formula  symmetry  case  functional  remark  result
perovskite VLaO3  #62  H_O center (5-fold site), site fraction 1/24  PBEsol  not the ground state  near-Fermi-level density of states (DOS, window half-width ≈ 0.4 eV) 0.474 states/eV per atom; electron spin polarization in an energy window around EF 79.68 %; net spin magnetic moment per cell 16.96 Bohr magnetons; maximum atom-resolved spin moment 1.613 Bohr magnetons
rock-salt ScS  #225  Zn_Sc center, site fraction 1/16  HSE06  -  near-Fermi-level density of states (DOS, window half-width ≈ 0.4 eV) 0.398 states/eV per atom
AuNi3C  #221  Ga_Au center, site fraction 1/8  r2SCAN  -  near-Fermi-level density of states (DOS, window half-width ≈ 0.4 eV) 0.724 states/eV per atom; electron spin polarization in an energy window around EF -9.93 %; maximum atom-resolved spin moment 0.175 Bohr magnetons
AgAu2Mg2  #127  In_Ag center, site fraction 1/8  v2-sregTM  -  near-Fermi-level density of states (DOS, window half-width ≈ 0.4 eV) 0.299 states/eV per atom
TiIrRhGa  I-4m2  W substituting for Ti, 1 in 8  PBEsol  -  near-Fermi-level density of states (DOS, window half-width ≈ 0.4 eV) 0.370 states/eV per atom
Y4SrSe5  #166  Lu_Y center (site 2 of 2), 6.25% Lu-doped  HSE12  -  near-Fermi-level density of states (DOS, window half-width ≈ 0.4 eV) 0.322 states/eV per atom
Hf2Nb2TiC5  R3m  Mn substituting for Ti, 1 in 4  r2SCAN+rVV10  -  near-Fermi-level density of states (DOS, window half-width ≈ 0.4 eV) 0.275 states/eV per atom; electron spin polarization in an energy window around EF -0.31 %; net spin magnetic moment per cell 2.272 Bohr magnetons; maximum atom-resolved spin moment 2.677 Bohr magnetons
Li2MnZrSe4  P2/m  -  LDA  not the ground state  near-Fermi-level density of states (DOS, window half-width ≈ 0.4 eV) 0.216 states/eV per atom; electron spin polarization in an energy window around EF 36.77 %; maximum atom-resolved spin moment 4.408 Bohr magnetons
SnAgY2  #123  Au_Ag center, site fraction 1/8  PBEsol  -  near-Fermi-level density of states (DOS, window half-width ≈ 0.4 eV) 0.792 states/eV per atom
Au3Mg4Ge  #12  -  r2SCAN  -  near-Fermi-level density of states (DOS, window half-width ≈ 0.4 eV) 0.265 states/eV per atom
Pd2Si  #157  -  N12-SX  -  near-Fermi-level density of states (DOS, window half-width ≈ 0.4 eV) 0.150 states/eV per atom
Al5Ru6P  #12  Ga_Al center (site 2 of 3), site fraction 1/10  rSCAN  -  near-Fermi-level density of states (DOS, window half-width ≈ 0.4 eV) 0.554 states/eV per atom
Ru2Cl5Br  #38  S_Cl center (site 1 of 3), site fraction 1/20  HSE06+D3(BJ)  -  near-Fermi-level density of states (DOS, window half-width ≈ 0.4 eV) 0.305 states/eV per atom
SnAu4Mg3  #229  Sb_Sn center, site fraction 1/4  HSE06  -  near-Fermi-level density of states (DOS, window half-width ≈ 0.4 eV) 0.239 states/eV per atom
Sn2Ti3Zr3Si  #189  Mn_Zr center, site fraction 1/9  HSE12s  -  near-Fermi-level density of states (DOS, window half-width ≈ 0.4 eV) 0.368 states/eV per atom; electron spin polarization in an energy window around EF 1.78 %; net spin magnetic moment per cell 3.223 Bohr magnetons; maximum atom-resolved spin moment 4.445 Bohr magnetons
VNb2Ta2N5  #187  neutral vanadium on the tantalum site, supercell of 40 atoms  r2SCAN+D3(BJ)-ATM  -  near-Fermi-level density of states (DOS, window half-width ≈ 0.4 eV) 0.120 states/eV per atom
orthorhombic WP2  -  -  HSE06  -  near-Fermi-level density of states (DOS, window half-width ≈ 0.4 eV) 0.130 states/eV per atom
SnY2CaN  #123  neutral N_i center, supercell of 30 atoms  HSE06  -  near-Fermi-level density of states (DOS, window half-width ≈ 0.4 eV) 0.305 states/eV per atom
W2Ta2S7Te  #1  Nb_Ta center (4-fold site), site fraction 1/4  LDA  -  near-Fermi-level density of states (DOS, window half-width ≈ 0.4 eV) 0.478 states/eV per atom
Ta3Nb2TiC6  P1  neutral Ta vacancy (site 2 of 3), 24-atom cell  r2SCAN  -  near-Fermi-level density of states (DOS, window half-width ≈ 0.4 eV) 0.261 states/eV per atom
RuB  #187  Ir_Ru center, site fraction 1/18  PBEsol  -  near-Fermi-level density of states (DOS, window half-width ≈ 0.4 eV) 0.295 states/eV per atom
FeMn2Sr3O9  #156  Sc_Sr center (site 2 of 3), site fraction 1/9  r2SCAN  -  near-Fermi-level density of states (DOS, window half-width ≈ 0.4 eV) 0.147 states/eV per atom; net spin magnetic moment per cell 13 Bohr magnetons; maximum atom-resolved spin moment 3.410 Bohr magnetons
NbTaCAs  #187  Ga_As center (next to 6 Nb), site fraction 1/8  OFR2  -  near-Fermi-level density of states (DOS, window half-width ≈ 0.4 eV) 0.322 states/eV per atom
Mn3FeZn2Al2  Fmmm  -  PBEsol  -  near-Fermi-level density of states (DOS, window half-width ≈ 0.4 eV) 0.612 states/eV per atom; electron spin polarization in an energy window around EF -34.65 %; isotropic shear modulus μ (Hill approximation) 78.52 GPa; Young's modulus (Voigt–Reuss–Hill average) 198.8 GPa; Γ-point frequency of the computational cell's topmost phonon branch 346.4 1/cm; maximum atom-resolved spin moment 2.579 Bohr magnetons
Zr2Hf4CN5  #12  O_N center (site 2 of 3), site fraction 1/15  LDA  -  near-Fermi-level density of states (DOS, window half-width ≈ 0.4 eV) 0.283 states/eV per atom
NbZr6C7  #166  -  r2SCAN+SOC  -  near-Fermi-level density of states (DOS, window half-width ≈ 0.4 eV) 0.196 states/eV per atom
AlPt6Mg5  #71  -  OFR2  -  near-Fermi-level density of states (DOS, window half-width ≈ 0.4 eV) 0.222 states/eV per atom
SnSi6C4Ge3  Cm  neutral Si vacancy (site 3 of 6), 42-atom cell  SCAN+rVV10  -  near-Fermi-level density of states (DOS, window half-width ≈ 0.4 eV) 0.139 states/eV per atom
Ni12U2P7  #174  -  LDA  -  near-Fermi-level density of states (DOS, window half-width ≈ 0.4 eV) 1.063 states/eV per atom; electron spin polarization in an energy window around EF 26.97 %; maximum atom-resolved spin moment 1.401 Bohr magnetons
Zn2Pu  #227  W_Pu center, site fraction 1/8  PBEsol  -  near-Fermi-level density of states (DOS, window half-width ≈ 0.4 eV) 1.604 states/eV per atom; electron spin polarization in an energy window around EF 62.03 %; net spin magnetic moment per cell 37.38 Bohr magnetons; maximum atom-resolved spin moment 4.988 Bohr magnetons
TaTi3C  #12  N_C center, site fraction 1/6  r2SCAN  -  near-Fermi-level density of states (DOS, window half-width ≈ 0.4 eV) 0.867 states/eV per atom
Ni2Pt2GeSi  #99  neutral V_Si center, supercell of 24 atoms  HSE06  -  near-Fermi-level density of states (DOS, window half-width ≈ 0.4 eV) 0.292 states/eV per atom